{"formula": "β-Ga2O3", "sg": "C2/m", "case": "C on O's site next to Si on Ga's site, charge -1, on the O site with 4 Ga at 1.87 to 2.07 Å and the Ga site with 4 O at 1.84 to 1.87 Å, atom: Ga with 1 C at 1.95 Å and 5 O at 1.97 to 2.24 Å, 2.0 Å from the defect", "xc": "PBEsol ΔSCF on r²SCAN geometries", "remark": "such values missed their lab check, which had only other elements", "core-level Ga 2p binding-energy shift (relative to the same site in the perfect crystal) [eV]": -1.10, "core-level Ga 2p binding-energy shift (relative to the mean over Ga's sites in the perfect crystal) [eV]": -1.17}